Simulation summary

When trihydrido(trimethylamine)aluminium adsorbed on a full inhibitor layer of (dimethylamino)trimethylsilane (bound by SiMe3(NMe2) + H* → SiC3H9* + C2H7N; 2.8 per nm²), less one molecule per cell, on amorphous SiO2 with 4.1 OH per nm² (1.45 nm² cell, gas at 10 Pa) is calculated with transition-state theory on r2SCAN+rVV10 (remark: not checked against measurements; one patch of a glass that a learned potential made; the slab has a lower form; with estimated vibrations), the common logarithm of the fraction of sites occupied by the intact molecule at equilibrium at 250 °C, disregarding reactions is -7.1.
We ran transition-state theory on optB88-vdW//r2SCAN+rVV10 on tetrakis(dimethylamido)hafnium adsorbed on a full inhibitor layer of (dimethylamino)dimethyl(octyl)silane (bound by SiMe2(nOct)(NMe2) → SiC11H26N* + CH3*; 1.3 per nm²) on bare W(110) (1.48 nm² cell, gas at 10 Pa) (remark: not checked against measurements; its electronic state is in doubt; with estimated vibrations) and found that its common logarithm of the fraction of sites occupied by the intact molecule at equilibrium at 250 °C, disregarding reactions is -5.7.
When tricarbonyl(trimethylenemethane)ruthenium adsorbed on a full inhibitor layer of pinacolborane (bound by HBpin → HBpin*; 2.2 per nm²), less one molecule per cell, on bare TiN(100) (1.78 nm² cell, gas at 10 Pa) is calculated with transition-state theory on rev-vdW-DF2//r2SCAN+rVV10 (remark: not checked against measurements; its electronic state is in doubt; the inhibitors move aside, over an unknown barrier; with estimated vibrations), the common logarithm of the fraction of sites occupied by the intact molecule at equilibrium at 250 °C, disregarding reactions is -5.5.
We ran transition-state theory on HSE06-D3(BJ)//r2SCAN+rVV10 on tris(cyclopentadienyl)lanthanum adsorbed on a full inhibitor layer of aniline (bound by aniline + OH* → C6H6N* + H2O; 4.2 per nm²) on amorphous HfO2 with 6.7×10¹⁴ OH/cm² (1.19 nm² cell, gas at 10 Pa) (remark: not checked against measurements; one patch of a glass that a learned potential made; with estimated vibrations) and found that its common logarithm of the fraction of sites occupied by the intact molecule at equilibrium at 250 °C, disregarding reactions is -5.6.
When dicobalt hexacarbonyl tert-butylacetylene adsorbed on a full inhibitor layer of butanethiol (bound by BuSH → C4H9S* + ½ H2; 5.7 per nm²), less one molecule per cell, on bare ruthenium(0001) (1.57 nm² cell, gas at 10 Pa) is calculated with transition-state theory on r2SCAN+rVV10 (remark: not checked against measurements; with estimated vibrations), the common logarithm of the fraction of sites occupied by the intact molecule at equilibrium at 250 °C, disregarding reactions is -8.4.
When dicarbonyl(cyclopentadienyl)cobalt adsorbed on a full inhibitor layer of acetylacetone (enol) (bound by Hacac → C5H7O2* + ½ H2; 2.7 per nm²), less one molecule per cell, on bare copper(111) (1.48 nm² cell, gas at 10 Pa) is calculated with transition-state theory on optB88-vdW//r2SCAN+rVV10 (remark: not checked against measurements; the inhibitors move aside, over an unknown barrier; with estimated vibrations), the common logarithm of the fraction of sites occupied by the intact molecule at equilibrium at 250 °C, disregarding reactions is -3.7.